DFT results

Task: estimate the r2SCAN result for C substituting for N (site 2 of 4) in Si2GeN4 [P21/m] (1 in 16).
Answer: substitutional energy 3.52 eV

Task: estimate the PET-OMat-S (machine-learned potential) result for Zn_Ga in spinel cadmium gallium oxide [#227] (1-in-8 replacement).
Answer: substitutional energy 2.46 eV